Calculated properties

compound  symmetry  system  theory  remark  harmonic average of the effective mass of holes over crystal directions [m_e]
rhombohedral Al5P3As2  No. 160  -  PBEsol+D3(BJ)  -  0.303
rhombohedral In3AlO6  No. 146  -  revTPSS  doubtful  1.616
rock-salt LiBr  No. 225  at 1.5 GPa  r2SCAN meta-GGA  doubtful  0.884
trigonal K3CuCr2O8  No. 164  -  DFT (PBE)  doubtful  6.914